First-principles data

Within DFT (r2SCAN), a (211) slab of As$_4$BaCa$_3$Ti (P$\bar{4}$3n) (remark: may be polar) is found to have an E$_{surf}$ of 0.91 J/m². Ba$_3$Ir$_2$O$_{12}$SrZn$_2$ (Pn$\bar{3}$m) was studied in DFT (r2SCAN), where its net magnetization per magnetic atom after relaxation of the spin directions equals 0.00 μB. Within r2SCAN+rVV10, F$_7$LaZr (C2/m) is found to have a mean atomic volume of 14.0 A^3/atom. F$_{12}$HfMn$_2$ (R$\bar{3}$) was studied in r2SCAN+U, where its formation energy from the elements equals -2.93 eV atom⁻¹. Within DFT (r2SCAN), Cu$_3$O$_5$Zr (P2/c) is found to have a mean atomic volume of 11.1 A^3/atom. Ba$_2$ISb (R$\bar{3}$m) was studied in diffusion Monte Carlo on cohesion (with LDA's fixed nodes), where its DMC atomization energy per atom equals 3.65 eV atom⁻¹. Within DFT (r2SCAN), the (012) surface of CrRuP (Pnma) is found to have an E$_{surf}$ of 2.05 J/m². Within DFT (r2SCAN), TiCr2Ir3 (Pmma) is found to have a mean atomic volume of 14.1 A^3/atom. Within r2SCAN+D4, GeSb$_4$Se$_4$ (R$\bar{3}$m) is found to have a formation energy from the elements of -0.17 eV atom⁻¹. Mo$_2$O$_4$Sr (P$\bar{1}$) was studied in DFT (r2SCAN), where its mean atomic volume equals 12.9 A^3/atom. Within DFT (r2SCAN), AlBe$_9$Fe$_9$Si$_8$ (I4mm) is found to have a shear elastic modulus of 157 GPa and a Young's modulus of 377 GPa. AuTaSbS5 (P-1) was studied in r2SCAN+rVV10, where its calculated min. direct gap equals 0.21 eV. Within DFT (r2SCAN), Pd3Te2 (R32) is found to have a mean atomic volume of 21.5 A^3/atom. Within r2SCAN+rVV10, As$_2$S$_3$Sc$_4$ (C2) is found to have a calculated density of 3.78 g cm⁻³, an energy above the convex hull of competing phases of 16 meV per atom, a cohesive energy (E$_{coh}$) of 5.51 eV atom⁻¹ and an electronic DOS g(E$_F$) of 0.06 per eV per atom. TiMn2 (Fd-3m) (no spin) was studied in DFT (r2SCAN), where its calculated density equals 7.05 g cm⁻³, its cohesive energy (E$_{coh}$) equals 3.67 eV atom⁻¹ and its electronic DOS g(E$_F$) equals 1.672 per eV per atom. Within DFT (PBEsol), Mg3NiO4 (I4/mmm) (plane: (0 1 0), along: 1 0 0) is found to have an ideal shear strength (ISS) of 26.3 GPa and a shear strain at peak stress of 25 %. Within hybrid DFT (HSE06), Be(NO3)2 (I-42d) is found to have a calculated min. direct gap of 5.87 eV. Ga$_2$Mg$_3$N$_4$ (C2/c) was studied in DFT (r2SCAN), where its calculated density equals 4.40 g cm⁻³, its cohesive energy (E$_{coh}$) equals 3.79 eV atom⁻¹ and its electronic DOS g(E$_F$) equals 0.006 per eV per atom. Within r2SCAN+rVV10, Hg3As4O12Cl2 (P-1) is found to have a mean atomic volume of 14.9 A^3/atom. HfSe$_3$Sn (Pnma) was studied in G0W0 from r2SCAN (with r2SCAN's spin-orbit coupling added), where its minimum vertical band gap from one-shot GW with spin-orbit coupling equals 1.81 eV and its calculated difference between the direct and fundamental band gaps (G0W0+SOC) equals 0.00 eV. Within DFT (r2SCAN), a (11$\bar{2}$0) slab of AlMgO$_4$Sc (R3m) is found to have an E$_{surf}$ of 1.42 J/m². Within r2SCAN+U, O$_6$SiV$_2$ (Cm) is found to have a formation energy from the elements of -2.59 eV atom⁻¹. Fe$_2$O$_{11}$V$_3$Zn (P$\bar{1}$) was studied in r2SCAN+U, where its net magnetic moment μ equals 0.00 μB/atom. FeO$_3$V (P2$_1$/c) was studied in r2SCAN+U, where its shear elastic modulus equals 93 GPa and its Young's modulus equals 245 GPa. Within DFT (r2SCAN), Al$_2$HfNd (Cmcm) (remark: 4f moments left out; the magnetic order is undecided) is found to have a maximum local magnetic moment of 0.40 μB, a magnetization of 0.00 T, an abs((N_↑ − N_↓)/(N_↑ + N_↓)) at E$_F$ of 0.00 % and a FM stabilisation energy against the most favourable competing order of -3 meV per magnetic atom. MgHfO$_3$ (magnesium hafnate) (Pc) was studied in DFT (r2SCAN), where its calculated density equals 7.27 g cm⁻³ and its cohesive energy (E$_{coh}$) equals 6.71 eV atom⁻¹. O$_4$Zn$_2$Zr (Pc) was studied in r2SCAN+rVV10, where its net magnetic moment μ equals 0.00 μB/atom. Within DFT (r2SCAN), CoMn$_3$Ru$_4$ (P6$_3$/mmc) is found to have a formation energy from the elements of 0.03 eV atom⁻¹. In2B (C2) was studied in DFT (r2SCAN), where its electronic DOS g(E$_F$) equals 0.26 per eV per atom. Within r2SCAN+U+rVV10, CuO (R-3c) is found to have a formation energy from the elements of -0.73 eV atom⁻¹. When CuO (monoclinic, C2/c) is measured, the formation enthalpy is -157.3 kJ/mol. NiTe$_5$Ti$_2$ (C2/m) was studied in r2SCAN+rVV10, where its net magnetic moment μ equals 0.00 μB/atom. Within DFT (PBEsol), LiNiPd$_2$ (P4/mmm) (remark: the magnetic order is undecided) is found to have a maximum local magnetic moment of 0.32 μB, a magnetization of 0.11 T, an abs((N_↑ − N_↓)/(N_↑ + N_↓)) at E$_F$ of 30 % and a FM stabilisation energy against the most favourable competing order of 0.0 meV per magnetic atom.